Computed values

Compound  Case  Method  Remark  Result
vacuum-separated HfO$_{2}$ (011) slab containing 8 cation layers and constructed from the monoclinic structure (space group P21/c)  H$_{2}$O adsorbed on both faces, 5 per 37 Å² on each  r2SCAN+rVV10  not checked against measurements  cation interlayer relaxation Δd_1,2 vs. bulk (counted from the surface inward, top and bottom averaged) 3.8 %; cation interlayer relaxation Δd_2,3 vs. bulk (counted from the surface inward, top and bottom averaged) -1.2 %; cation interlayer relaxation Δd_3,4 vs. bulk (counted from the surface inward, top and bottom averaged) 2.2 %; cation interlayer relaxation Δd_4,5 vs. bulk (counted from the surface inward, top and bottom averaged) -0.5 %
free-standing (01$\bar{1}$2)-cut membrane of corundum-structured Ga$_{2}$O$_{3}$ (R$\bar{3}$c) comprising 8 cationic layers  orientation given for a 5.0 × 5.0 × 13.4 Å bulk cell, each surface carrying 3 adsorbed H$_{2}$O per 27 Å²  r2SCAN+rVV10  not checked against measurements  cation interlayer relaxation Δd_1,2 vs. bulk (counted from the surface inward, top and bottom averaged) 6.6 %; cation interlayer relaxation Δd_2,3 vs. bulk (counted from the surface inward, top and bottom averaged) -1.4 %; cation interlayer relaxation Δd_3,4 vs. bulk (counted from the surface inward, top and bottom averaged) 0.3 %; cation interlayer relaxation Δd_4,5 vs. bulk (counted from the surface inward, top and bottom averaged) -0.2 %
(0001) slab in vacuum with 2 cation layers cleaved from bulk wurtzite AlN (space group P6_3mc)  2×2 cell, with 3 × (OH⁻ added on the positive face and H⁺ added on the negative face) per 33 Å² cell, faces named by its polarization as cut  r2SCAN+rVV10  not checked against measurements; the film left that phase as it relaxed, and what it became depends on the search; the phase may yet survive in DFT  cation interlayer relaxation Δd_1,2 vs. bulk (counted from the P+ surface) 8.2 %
a free-standing (110) film of 8 cation layers cut from polar orthorhombic (Pca21) Hf0.5Zr0.5O2  polar axis c, Hf and Zr in alternate planes, with 1 × (O replaced by 2 Cl) on each face per 37 Å² cell  r2SCAN+rVV10  not checked against measurements  cation interlayer relaxation Δd_1,2 vs. bulk (counted from the surface inward, top and bottom averaged) -3.8 %; cation interlayer relaxation Δd_2,3 vs. bulk (counted from the surface inward, top and bottom averaged) 1.4 %; cation interlayer relaxation Δd_3,4 vs. bulk (counted from the surface inward, top and bottom averaged) 0.1 %; cation interlayer relaxation Δd_4,5 vs. bulk (counted from the surface inward, top and bottom averaged) -0.1 %